Task: estimate the PBEsol result for Al3Ta3N8 (space group Pm) (-0.75% biaxial strain in the (001) plane) (remark: doubtful).
Answer: harmonic average of the effective mass of holes over crystal directions 1.952 mₑ

Task: estimate the optB88-vdW result for BeSiP2 (space group P-6m2, No. 187).
Answer: V/N 17.1 Å³ per atom

Q: What does PET-OMat-S (machine-learned potential) give for Mo2W2TaC5 (space group P3m1, No. 156) (ordered P3m1 structure with 17% unlike-atom pairs)?
A: The total energy with respect to the P3m1 configuration with 7% unlike-atom pairs is -0.218 meV atom⁻¹.

Task: estimate the r2SCAN result for LaYAlScO6 (space group R3).
Answer: crystallographic density D_x 4.709 g/cm3, average distance from each atom to its closest neighbor 2.039 angstrom, a 5.355 angstrom, c lattice constant 16.86 angstrom and mean distance between the aluminum site and the 6 closest atoms 1.958 angstrom

Q: What does PBE0@PBE give for 6H-SiC (space group P63mc) (+2.4% biaxial strain in the (11-20) plane, other dimensions held)?
A: The computed minimum direct band gap is 4.707 eV.
In the lab, unstrained SiC (cubic, F-43m) shows a smallest direct gap of 6.0 eV (300 K).

Q: What does GFN1-xTB (tight binding) give for ZrSe2 (zirconium diselenide) (space group P-3m1, No. 164) (remark: doubtful: it relaxed to a cell whose proportions differ from the given one's by over 8%)?
A: The V/N is 24.5 Å³ per atom.

Task: estimate the PBE+D3(BJ) result for ReMo3S8 (space group P-6m2, No. 187) (at 0.5 gigapascals).
Answer: a 3.140 angstrom, c lattice constant 23.83 angstrom, crystallographic density D_x 5.962 g/cm3, average distance from each atom to its closest neighbor 2.397 angstrom, smallest first-neighbour distance of rhenium 2.395 angstrom and maximum first-shell Re–neighbour separation r_max 2.395 angstrom

Q: What does HSEsol give for SiGe (space group Imm2)?
A: The computed minimum direct band gap is 1.697 eV.